Calculated properties

According to ωB97M-V//PBE0-D3(BJ), the gas-phase reaction In(NEt2)3 → InH(NEt2)2 + EtN=CHMe (remark: not checked against measurements) has a ΔH_rxn at 298 K of 74.7 kJ mol⁻¹, a ΔG (298 K, 1 bar) of 15 kJ mol⁻¹, a ΔG (500 K, 1 bar) of -29 kJ mol⁻¹ and a ΔG (700 K, 1 bar) of -73 kJ mol⁻¹.
According to CCSD(T)//ωB97X-D3(BJ), the gas-phase abstraction Al(CH3CH(CH3)O)(CH3)2 + CH3 → Al(CH3CH(CH2)O)(CH3)2 + CH4 has a Δ_rH(298 K) of -6.3 kJ mol⁻¹.